DFT results

According to WC, AlBN2 in Pmc21 (at 6 GPa) has a calculated E_g of 3.93 eV.
According to DFT-PBEsol, V₄Rh₄ZnIn₃ in I4mm has a maximum phonon frequency at Γ (simulation cell) of 323.7 1/cm.
According to MACE-MPA-0 (machine-learned potential), GaSnSb in P3̄m1 (+1.5% uniaxial strain along [1-100]) (remark: without LO-TO splitting) has a highest optical phonon frequency at Γ of 204 1/cm.
At the MS-PBEl level, Pb₃Zn₂S₅ in R3m shows an electron band mass of 0.45 m0.